Computed values

crystal	system	theory	remark	result
bare TiN(100)	reaction Ru(acac)2(CO)2 → C12H13O6Ru* + H* (by C-H scission, with the H going to the surface's N; Ru(acac)2(CO)2 = bis(acetylacetonato)dicarbonylruthenium) at a full inhibitor layer of bis(dimethylamino)dimethylsilane (bound by SiMe2(NMe2)2 → SiC4H12N* + C2H6N*; 1.1 per nm²), less one molecule per cell,, 1.78 nm² cell, gas at 10 Pa	transition-state theory on rev-vdW-DF2//r2SCAN+rVV10	not checked against measurements; the product can fall back, so it assumes a further step that takes 1 s; with estimated vibrations	log10 of the site-normalized net reaction rate in s⁻¹ at 150 °C, with competing channels neglected -12.6; log10 of the site-normalized net reaction rate in s⁻¹ at 250 °C, with competing channels neglected -10.3; log10 of the site-normalized net reaction rate in s⁻¹ at 350 °C, with competing channels neglected -8.7
amorphous HfO2 with 6.7 OH per nm²	reaction [C6H4N3]* + HfCp(NMe2)3 → NMe2* + [C6H4N3]Hf(C5H5)(NMe2)2* (HfCp(NMe2)3 = (cyclopentadienyl)tris(dimethylamido)hafnium) at a full inhibitor layer of benzotriazole (bound by benzotriazole + OH* → C6H4N3* + H2O; 4.2 per nm²), 1.19 nm² cell, gas at 10 Pa	transition-state theory on HSE06-D3(BJ)//r2SCAN+rVV10	not checked against measurements; a higher saddle may lie on the way; a product has no bond to the surface, and might desorb; from a constrained structure, not a true saddle; one patch of a glass that a learned potential made; with estimated vibrations	log10 of the site-normalized net reaction rate in s⁻¹ at 150 °C, with competing channels neglected -33.4; log10 of the site-normalized net reaction rate in s⁻¹ at 250 °C, with competing channels neglected -28.4; log10 of the site-normalized net reaction rate in s⁻¹ at 350 °C, with competing channels neglected -25.0
wurtzite CoO(0001) with 5.7 bridging OH per nm² (a model of cobalt's native oxide), carrying the product of O-H* + RuCpEt(CO)2 → O-RuEt(CO)2* + CpH	reaction RuEt(CO)2* + H2 → RuH(CO)2* + C2H6, 1.40 nm² cell, gas at 10 Pa	transition-state theory on HSE06-D3(BJ)//r2SCAN+rVV10	not checked against measurements; a higher saddle may lie on the way	Arrhenius activation energy Ea with the adsorbed state as initial state, T = 250 °C 0.49 eV; log10(k/s⁻¹) from the adsorbed state at 250 °C 5.8; log kb (base 10, backward reaction, s⁻¹) at 250 °C -1.7; log10 of the reactive sticking coefficient at 250 °C -6.8
β-Si3N4(0001) with 6.0 OH and 6.0 NH per nm², carrying the product of O-H* + MoCp2H2 → O-MoH(C5H5)2* + H2	reaction MoH(C5H5)2* + H2 → MoH2(C5H5)2* + H* (with that H on an atom that held the fragment, and then MoC10H12 leaves to the gas), 1.50 nm² cell	rev-vdW-DF2//r2SCAN+rVV10	not checked against measurements; the slab has a lower form	activation energy Ea referenced to the adsorbed state 1.31 eV; ΔE‡ relative to the separated reactants 1.23 eV; reaction energy from the separated reactants to the adsorbed products -0.30 eV; reaction energy between isolated reactants and isolated products 0.53 eV; energy required to desorb the gaseous product 0.83 eV
bare Ru(0001)	reaction Hf(NMe2)4 → Hf(NMe2)3* + NMe2* (Hf(NMe2)4 = tetrakis(dimethylamido)hafnium) at a full inhibitor layer of benzenethiol (bound by PhSH → C6H5S* + ½ H2; 1.9 per nm²), 1.57 nm² cell	r2SCAN+rVV10	an unconfirmed saddle; the inhibitors move aside, over an unknown barrier	Bader net atomic charge of the reacting Ru at the saddle point 0.23 e; Bader net atomic charge of the reacting Hf at the saddle point 2.35 e; Bader net atomic charge of the reacting N at the saddle point -1.13 e
clean (111) facet of Cu	reaction Hf(NMe2)4 → C8H23HfN4* + H* (by C-H scission; Hf(NMe2)4 = tetrakis(dimethylamido)hafnium) at a full inhibitor layer of butanoic acid (bound by nPrCOOH → C4H7O2* + ½ H2; 6.1 per nm²), less one molecule per cell,, 1.48 nm² cell	r2SCAN+rVV10	an unconfirmed saddle; the inhibitors move aside, over an unknown barrier	Bader net atomic charge of the reacting Cu at the saddle point 0.12 e; Bader net atomic charge of the reacting C at the saddle point 0.52 e; Bader net atomic charge of the reacting H at the saddle point -0.21 e
NiSi(010) (bare, space group Pnma, shortest axis b)	reaction MoO2Cl2 → MoOCl2* + O* at a full inhibitor layer of aniline (bound by aniline → C6H6N* + H*; 2.7 per nm²), 1.13 nm² cell	rev-vdW-DF2//r2SCAN+rVV10	not checked against measurements; the slab has a lower form	ΔE‡ relative to the separated reactants -1.44 eV; activation energy Ea referenced to the adsorbed state 1.06 eV; ΔETS, inhibited minus uninhibited surface, each at its best site 0.20 eV; reaction energy from the separated reactants to the adsorbed products -1.83 eV
Si(100)-(2×1):NH2,H (one pair per dimer, NH2 confined to one side of the dimer row)	RuO4 adsorbed, 1.18 nm² cell	transition-state theory on HSE06-D3(BJ)//r2SCAN+rVV10	not checked against measurements; a lower, reacted state exists; an electron probably moves on adsorption; its electronic state is in doubt	Arrhenius activation energy for molecular desorption (250 °C) 0.53 eV; base-10 logarithm of the rate constant for desorption of the intact molecule in s⁻¹ at 150 °C 8.3; base-10 logarithm of the rate constant for desorption of the intact molecule in s⁻¹ at 250 °C 9.5; base-10 logarithm of the rate constant for desorption of the intact molecule in s⁻¹ at 350 °C 10.3; base-10 logarithm of the rate constant for desorption of the intact molecule in s⁻¹ at 450 °C 10.9
a-Al2O3 (7.2 OH/nm²)	bis(acetylacetonato)dioxomolybdenum adsorbed on a full inhibitor layer of acetylacetone (enol) (bound by Hacac + OH* → C5H7O2* + H2O; 3.6 per nm²), 1.11 nm² cell	r2SCAN+rVV10	not checked against measurements; crowded by its periodic images; one patch of a glass that a learned potential made; the slab has a lower form	adsorption energy for molecular (undissociated) adsorption, negative if favourable -0.76 eV
clean (110) facet of Mo	reaction AlCl3 → AlCl* + Cl* + Cl* (in which further bonds part too), 1.12 nm² cell	RPBE//r2SCAN+rVV10	not checked against measurements; other bonds change too	reaction energy from the separated reactants to the adsorbed products -2.31 eV
bare TaN(100), cubic phase, distorted	reaction Hf(NMe2)4 → C8H23HfN4* + H* (by C-H scission, on the surface's metal atoms; Hf(NMe2)4 = tetrakis(dimethylamido)hafnium) at a full inhibitor layer of aniline (bound by aniline → C6H6N* + ½ H2; 3.9 per nm²), less one molecule per cell,, 1.54 nm² cell, gas at 10 Pa	transition-state theory on optB88-vdW//r2SCAN+rVV10	not checked against measurements; from a constrained structure, not a true saddle; its electronic state is in doubt; the ideal slab's distortion is peculiar to this cell; with estimated vibrations	Arrhenius activation energy Ea with the adsorbed state as initial state, T = 250 °C 1.17 eV; log10(k/s⁻¹) from the adsorbed state at 250 °C -4.7; log kb (base 10, backward reaction, s⁻¹) at 250 °C -7.0; log10 of the reactive sticking coefficient at 250 °C -12.8
bare W(110)	reaction Hf(NMe2)4 → C8H23HfN4* + H* (by C-H scission; Hf(NMe2)4 = tetrakis(dimethylamido)hafnium) at a full inhibitor layer of (dimethylamino)dimethyl(octyl)silane (bound by SiMe2(nOct)(NMe2) → SiC11H26N* + CH3*; 1.3 per nm²), 1.48 nm² cell	optB88-vdW//r2SCAN+rVV10	not checked against measurements; its electronic state is in doubt	activation energy Ea referenced to the adsorbed state 1.15 eV; reaction energy from the separated reactants to the adsorbed products -0.54 eV